1. tetragonal Sr5Fe2IrO10 [No. 139]: PBE+U net magnetization 0.12 μB per atom
2. orthorhombic In3Mn2FeO9 [No. 36]: r2SCAN net magnetization 0.00 μB per atom